[PBEsol ΔSCF on r2SCAN+rVV10 geometries] OH-terminated m-ZrO₂(1̄11) (4.5 bridging OH nm⁻²), surface O atom (bonded to H and Zr; 0.8 Å above the adsorbate-free surface's top heavy atom) beside intact adsorbed Ti(NMe2)4, coverage 0.75 per nm² (remark: its lab check passed, but had no case like this; a bond of the surface opens): O 1s binding energy (referenced to the vacuum level of the adsorbate-free surface, calibrated to one measured line) = 535.14 eV, ΔEB(O 1s) relative to the substrate line = 0.31 eV
[r2SCAN ΔSCF on r2SCAN+rVV10 geometries] hydroxylated wurtzite ZnO(0001), with 5.6 bridging OH per nm², surface O atom (bonded to H and Zn; accepting an H bond from O; 0.6 Å above the adsorbate-free surface's top heavy atom; one of 2 alike) beside intact adsorbed H2O2, coverage 0.92 per nm² (remark: the slab has an unscreened polarization field; the slab's own field lowers the top's lines by roughly 0.2 eV against the substrate's; at best metastable, as a reacted form is lower; a bond of the surface opens): O 1s binding energy (referenced to the vacuum level of the adsorbate-free surface, calibrated to one measured line) = 534.59 eV, ΔEB(O 1s) relative to the substrate line = 1.31 eV, O 1s BE shift from the substrate line (initial-state part only) = -0.12 eV
[r2SCAN ΔSCF on r2SCAN+rVV10 geometries] α-cristobalite SiO₂(101) with 4.9 Q³ silanols/nm², O atom (in C2H6GaO3; bonded to O and Ga; accepting an H bond from O) of the adsorbed product of the step O-GaMe2* + O3 → O-GaMe(OOOMe)* (earlier: GaMe3 binds at O-H and loses Me as CH4), coverage 0.61 per nm² (remark: its lab check passed, but had no case like this; the product may have lower forms): O 1s binding energy (referenced to the vacuum level of the adsorbate-free surface, calibrated to one measured line) = 537.77 eV, ΔEB(O 1s) relative to the substrate line = -0.20 eV, O 1s BE shift from the substrate line (initial-state part only) = 0.60 eV, final-state component of the O 1s CLS (referenced to the substrate line) = -0.80 eV
[HSE06 ΔSCF on r2SCAN+rVV10 geometries] clean anatase TiO₂(101), surface O atom (bonded to 3 Ti, and to Si of the adsorbate; 0.3 Å below the adsorbate-free surface's top heavy atom) beside intact adsorbed SiF4, coverage 0.86 per nm² (remark: its lab check passed, but had no case like this; at best metastable, as a reacted form is lower): O 1s binding energy (referenced to the vacuum level of the adsorbate-free surface, calibrated to one measured line) = 537.25 eV, ΔEB(O 1s) relative to the substrate line = 1.61 eV
[r2SCAN ΔSCF on r2SCAN+rVV10 geometries] bare amorphous Al2O3, O atom (in C5H7O2; bonded to C, and to Al of the surface; one of 2 alike) of reacted acetylacetone (enol) (split into C5H7O2 (on Al) and H (on O)), coverage 0.90 per nm² (remark: one small patch, and a learned potential made the glass; other products may be lower): O 1s binding energy (referenced to the vacuum level of the adsorbate-free surface, calibrated to one measured line) = 538.27 eV, ΔEB(O 1s) relative to the substrate line = 1.40 eV, O 1s BE shift from the substrate line (initial-state part only) = 1.26 eV, final-state component of the O 1s CLS (referenced to the substrate line) = 0.14 eV
[r2SCAN ΔSCF on r2SCAN+rVV10 geometries] Si(100)-(2×1) with the dangling bond of every dimer atom saturated by one Br, O atom (in Cl2MoO2; bonded to Mo) of reacted MoO2Cl2 (turned into BrCl2MoO2 (with Br from the slab, on Si)), coverage 0.85 per nm² (remark: its lab check passed, but had no case like this; other products may be lower; less sure, as electrons probably drifted into a level that the hole pulls down): O 1s binding energy (referenced to the vacuum level of the adsorbate-free surface, calibrated to one measured line) = 536.51 eV
[HSE06 ΔSCF on r2SCAN+rVV10 geometries] bare monoclinic HfO2(-111), surface O atom (bonded to 2 Hf, and to Mo of the adsorbate; 0.1 Å above the adsorbate-free surface's top heavy atom) beside intact adsorbed MoOCl4, coverage 0.76 per nm² (remark: its lab check passed, but had no case like this): O 1s binding energy (referenced to the vacuum level of the adsorbate-free surface, calibrated to one measured line) = 536.26 eV, ΔEB(O 1s) relative to the substrate line = 0.78 eV
[HSE06 ΔSCF on r2SCAN+rVV10 geometries] hydroxylated bixbyite In2O3(111), with 3.4 bridging OH per nm², surface O atom (bonded to 3 In, and to In of the adsorbate; 0.4 Å below the adsorbate-free surface's top heavy atom) beside the adsorbed product of the step O-InMe2* + O3 → O-InMe(CH2-OOOH)* (earlier: InMe3 binds at O-H and loses Me as CH4), coverage 0.56 per nm² (remark: its lab check passed, but had no case like this; the product may have lower forms): O 1s binding energy (referenced to the vacuum level of the adsorbate-free surface, calibrated to one measured line) = 534.22 eV, ΔEB(O 1s) relative to the substrate line = 0.39 eV